Simulation summary

| crystal | case | theory | remark | result |
|---|---|---|---|---|
| clean TiN(100) | reaction Ru(chd)(CO)3 → C9H7O3Ru* + H* (by C-H scission, with the H going to the surface's N; Ru(chd)(CO)3 = tricarbonyl(1,3-cyclohexadiene)ruthenium), 1.16 nm² supercell, gas pressure 10 Pa | transition-state theory on optB88-vdW//r²SCAN+rVV10 | r2SCAN+rVV10 missed its lab check on sticking probabilities; the product can fall back, so it assumes a further step that takes 1 s; with estimated vibrations | log10 of the site-normalised net rate (s⁻¹) at 150 °C, parallel reactions not considered -12.9; log10 of the site-normalised net rate (s⁻¹) at 250 °C, parallel reactions not considered -13.3; log10 of the site-normalised net rate (s⁻¹) at 350 °C, parallel reactions not considered -13.6; log10 of the site-normalised net rate (s⁻¹) at 450 °C, parallel reactions not considered -13.8 |
| amorphous HfO2 with 6.7 OH/nm² | reaction O-H* + HfCp2Cl2 → O-Hf(C5H5)Cl2* + CpH (HfCp2Cl2 = dichlorobis(cyclopentadienyl)hafnium) at a full inhibitor layer of butanethiol (bound by BuSH + OH* → C4H9S* + H2O; 3.3 per nm²), less one molecule per cell,, 1.19 nm² supercell, gas pressure 10 Pa | transition-state theory on rev-vdW-DF2//r²SCAN+rVV10 | not checked against measurements; from a constrained structure, not a true saddle; one patch of a glass that a learned potential made; with estimated vibrations | log10 of the site-normalised net rate (s⁻¹) at 150 °C, parallel reactions not considered -8.7; log10 of the site-normalised net rate (s⁻¹) at 250 °C, parallel reactions not considered -7.5; log10 of the site-normalised net rate (s⁻¹) at 350 °C, parallel reactions not considered -6.6 |
| amorphous SiO2 with 4.1 OH/nm² | reaction OH* + Hhfac → hfac* + H2O (Hhfac = hexafluoroacetylacetone (enol)), 1.45 nm² supercell, gas pressure 10 Pa | transition-state theory on rev-vdW-DF2//r²SCAN+rVV10 | this method missed its lab check on sticking probabilities; one patch of a glass that a learned potential made; the slab has a lower form | log10 of the site-normalised net rate (s⁻¹) at 150 °C, parallel reactions not considered -8.2; log10 of the site-normalised net rate (s⁻¹) at 250 °C, parallel reactions not considered -7.3; log10 of the site-normalised net rate (s⁻¹) at 350 °C, parallel reactions not considered -6.7; log10 of the site-normalised net rate (s⁻¹) at 450 °C, parallel reactions not considered -6.2 |
| amorphous Al2O3 with 7.2 OH/nm² | reaction MoCl5 → MoCl4* + Cl* at a full inhibitor layer of hexafluoroacetylacetone (enol) (bound by Hhfac + OH* → C5HO2F6* + H2O; 2.7 per nm²), 1.11 nm² supercell, gas pressure 10 Pa | transition-state theory on optB88-vdW//r²SCAN+rVV10 | not checked against measurements; a product has no bond to the surface, and might desorb; a surface atom is drawn up, over an unknown barrier; an unconfirmed saddle; one patch of a glass that a learned potential made; other bonds change too; the product can fall back, so it assumes a further step that takes 1 s; the slab has a lower form; with estimated vibrations | log10 of the site-normalised net rate (s⁻¹) at 250 °C, parallel reactions not considered -16.9; log10 of the site-normalised net rate (s⁻¹) at 400 °C, parallel reactions not considered -13.8; log10 of the site-normalised net rate (s⁻¹) at 550 °C, parallel reactions not considered -13.5 |
| Si(100)-(2×1), with one NH2 and one H on each dimer, and every NH2 on the same side of the row | reaction Si-H* + SiMe3(NMe2) → Si-NMe2* + SiHMe3 (SiMe3(NMe2) = (dimethylamino)trimethylsilane), 1.18 nm² cell, gas at 10 Pa | transition-state theory on HSE06-D3(BJ)//r²SCAN+rVV10 | r2SCAN+rVV10 missed its lab check on sticking probabilities; a higher saddle may lie on the way; an unconfirmed saddle; from a constrained structure, not a true saddle; with estimated vibrations | log10 of the site-normalised net rate (s⁻¹) at 150 °C, parallel reactions not considered -14.6; log10 of the site-normalised net rate (s⁻¹) at 250 °C, parallel reactions not considered -12.6; log10 of the site-normalised net rate (s⁻¹) at 350 °C, parallel reactions not considered -11.1; log10 of the site-normalised net rate (s⁻¹) at 450 °C, parallel reactions not considered -10.1 |
| amorphous Si3N4 with surface densities of 4.3 NH2 and 4.3 NH per nm² | reaction [C6H5O]* + MoO2Cl2 → Cl* + [C6H5O]MoO2Cl at a full inhibitor layer of phenol (bound by phenol → C6H5O* + H*; 1.7 per nm²), less one molecule per cell,, 1.16 nm² supercell, gas pressure 10 Pa | transition-state theory on rev-vdW-DF2//r²SCAN+rVV10 | not checked against measurements; its edge-sharing tetrahedra may be unusually reactive; one patch of a glass that a learned potential made; the slab has a lower form; with estimated vibrations | log10 of the site-normalised net rate (s⁻¹) at 250 °C, parallel reactions not considered -8.4; log10 of the site-normalised net rate (s⁻¹) at 400 °C, parallel reactions not considered -6.9; log10 of the site-normalised net rate (s⁻¹) at 550 °C, parallel reactions not considered -5.9 |
| bare Cu(111) | reaction Hf(NMe2)4 → C8H23HfN4* + H* (by C-H scission; Hf(NMe2)4 = tetrakis(dimethylamido)hafnium) at a full inhibitor layer of CF3COOH (bound by CF3COOH → C2O2F3* + ½ H2; 6.1 per nm²), less one molecule per cell,, 1.48 nm² cell, gas at 10 Pa | transition-state theory on r²SCAN+rVV10 | not checked against measurements; assumes that the H is carried off; with estimated vibrations | log10 of the site-normalised net rate (s⁻¹) at 150 °C, parallel reactions not considered 1.4; log10 of the site-normalised net rate (s⁻¹) at 250 °C, parallel reactions not considered 0.1; log10 of the site-normalised net rate (s⁻¹) at 350 °C, parallel reactions not considered -0.7 |
| bare Ru(0001) slab | reaction Ru(EtCp)2 → C14H17Ru* + H* (by C-H scission; Ru(EtCp)2 = bis(ethylcyclopentadienyl)ruthenium) at a full inhibitor layer of chlorotrimethylsilane (bound by SiMe3Cl → SiC3H8Cl* + ½ H2; 1.9 per nm²), 1.57 nm² supercell, gas pressure 10 Pa | transition-state theory on rev-vdW-DF2//r²SCAN+rVV10 | not checked against measurements; an unconfirmed saddle; assumes that the H is carried off; other bonds change too; the inhibitors move aside, over an unknown barrier; with estimated vibrations | log10 of the site-normalised net rate (s⁻¹) at 150 °C, parallel reactions not considered 4.2; log10 of the site-normalised net rate (s⁻¹) at 250 °C, parallel reactions not considered 4.1; log10 of the site-normalised net rate (s⁻¹) at 350 °C, parallel reactions not considered 4.1 |
| amorphous TiO2 with 4.1 OH/nm² | reaction O-H* + Hf(MeCp)2Me(OMe) → O-Hf(MeCp)2(OMe)* + CH4 (Hf(MeCp)2Me(OMe) = methoxo(methyl)bis(methylcyclopentadienyl)hafnium), 1.46 nm² supercell, gas pressure 10 Pa | transition-state theory on rev-vdW-DF2//r²SCAN+rVV10 | this method missed its lab check on sticking probabilities; one patch of a glass that a learned potential made | log10 of the site-normalised net rate (s⁻¹) at 150 °C, parallel reactions not considered 4.1; log10 of the site-normalised net rate (s⁻¹) at 250 °C, parallel reactions not considered 3.3; log10 of the site-normalised net rate (s⁻¹) at 350 °C, parallel reactions not considered 2.1; log10 of the site-normalised net rate (s⁻¹) at 450 °C, parallel reactions not considered 1.1 |
| bare Mo(110) slab | reaction Mo(NtBu)2(NMe2)2 → Mo(NtBu)2(NMe2)* + NMe2* (Mo(NtBu)2(NMe2)2 = bis(tert-butylimido)bis(dimethylamido)molybdenum) at a full inhibitor layer of butanal (bound by butanal → C4H7O* + ½ H2; 5.9 per nm²), 1.54 nm² supercell, gas pressure 10 Pa | transition-state theory on optB88-vdW//r²SCAN+rVV10 | not checked against measurements; a structure isn't fully relaxed; from a constrained structure, not a true saddle; the final products' energy is unknown; with estimated vibrations | log10 of the site-normalised net rate (s⁻¹) at 150 °C, parallel reactions not considered -54.8; log10 of the site-normalised net rate (s⁻¹) at 250 °C, parallel reactions not considered -45.7; log10 of the site-normalised net rate (s⁻¹) at 350 °C, parallel reactions not considered -39.5 |
| bare W(110) | reaction Hf(NMe2)4 → Hf(NMe2)3* + NMe2* (Hf(NMe2)4 = tetrakis(dimethylamido)hafnium) at a full inhibitor layer of acetic acid (bound by AcOH → C2H3O2* + ½ H2; 7.4 per nm²), 1.48 nm² cell, gas at 10 Pa | transition-state theory on optB88-vdW//r²SCAN+rVV10 | not checked against measurements; from a constrained structure, not a true saddle; the final products' energy is unknown; the inhibitors move aside, over an unknown barrier; with estimated vibrations | log10 of the site-normalised net rate (s⁻¹) at 150 °C, parallel reactions not considered -77.0; log10 of the site-normalised net rate (s⁻¹) at 250 °C, parallel reactions not considered -63.6; log10 of the site-normalised net rate (s⁻¹) at 350 °C, parallel reactions not considered -54.5 |
| Cu2O(100) with 5.6 bridging OH per 100 Å² (model for the native oxide on copper) | reaction O-H* + RuCp2 → O-Ru(C5H5)* + CpH (RuCp2 = bis(cyclopentadienyl)ruthenium), 1.43 nm² supercell, gas pressure 10 Pa | transition-state theory on rev-vdW-DF2//r²SCAN+rVV10 | this method missed its lab check on sticking probabilities; with estimated vibrations | log10 of the site-normalised net rate (s⁻¹) at 150 °C, parallel reactions not considered -15.3; log10 of the site-normalised net rate (s⁻¹) at 250 °C, parallel reactions not considered -12.3; log10 of the site-normalised net rate (s⁻¹) at 350 °C, parallel reactions not considered -10.3; log10 of the site-normalised net rate (s⁻¹) at 450 °C, parallel reactions not considered -8.8 |
| bare Co(0001) | reaction MoO2Cl2 → MoOCl2* + O* at a full inhibitor layer of (dimethylamino)trimethylsilane (bound by SiMe3(NMe2) → SiC5H14N* + ½ H2; 2.0 per nm²), less one molecule per cell,, 1.47 nm² cell, gas at 10 Pa | transition-state theory on r²SCAN+rVV10 | not checked against measurements; the product can fall back, so it assumes a further step that takes 1 s; with estimated vibrations | log10 of the site-normalised net rate (s⁻¹) at 250 °C, parallel reactions not considered -4.7; log10 of the site-normalised net rate (s⁻¹) at 400 °C, parallel reactions not considered -3.7; log10 of the site-normalised net rate (s⁻¹) at 550 °C, parallel reactions not considered -3.0 |